Computed values

| formula | space group | case | functional | remark | result |
|---|---|---|---|---|---|
| RuSb | Pnma, No. 62 | - | DFT-HSE06 | not checked against measurements; this method has a lower state, which isn't used | Fermi surface area (both spin channels included) 23.0 Å⁻²; average Fermi velocity 4.63 ×10⁵ m/s; Fermi-level DOS per atom 0.676 states/(eV atom) |
| titanium mononitride | Fm-3m, No. 225 | fully relaxed (111)[-1-12] shear deformation | DFT-PBEsol | - | shear component of the Cauchy stress at an imposed shear strain of 1.4% 3.17 GPa; shear component of the Cauchy stress at an imposed shear strain of 3.5% 7.71 GPa; shear component of the Cauchy stress at an imposed shear strain of 7% 14.5 GPa; shear component of the Cauchy stress at an imposed shear strain of 10.5% 20.5 GPa; shear component of the Cauchy stress at an imposed shear strain of 14% 25.6 GPa |
| Al3Ni2 | P-3m1, No. 164 | V_{Al}, 2d Wyckoff site of Al | DFT-r2SCAN | - | defect relaxation volume (180-site supercell) -3.4 Å^3; shortest vacancy–Ni distance 2.40 Å |
| NEt3 adsorbed on amorphous Si3N4 with 4.3 NH2 and 4.3 NH per nm² | - | molecular adsorption, coverage 0.86 nm⁻² | r2SCAN+rVV10 | not checked against measurements; one small patch, and a learned potential made the glass; the surface is metastable, as it has a lower form | E_ads (negative for stable adsorption) -0.68 eV |